Computed values

LDA predicts that ScHg3C in Pm-3m, No. 221 has a K_0 of 87 GPa.
PBEsol predicts that CsCl-type CuZr (+1% uniaxial strain along [110]) has a DOS within ~0.2 eV of E_F of 1.343 states/eV per atom, a Fermi-surface average of v_F of 3.058 10⁵ m/s, a strain energy per atom of 0.176 meV atom⁻¹ and a uniaxial stress (tension positive) of 0.621 GPa.
PBE predicts that SrCo2O3 in Cmmm, No. 65 (-0.8% biaxial strain in the (010) plane) has a V/N of 13.3 Å³ per atom.
PBE gives TiVSi4 in Amm2, No. 38 a unit-cell parameter a of 3.573 Å, a lattice parameter b of 3.492 Å, a c-axis length of 13.26 Å, a density of 4.237 g/cm3, a ⟨d_NN⟩ of 2.488 Å and a smallest first-neighbour distance of silicon of 2.402 Å.